Crystal	Space group	Method	Shear modulus [GPa]	Young's modulus [GPa]
Y₂Ir₂In	P4/mbm, #127	DFT-PBE	34	92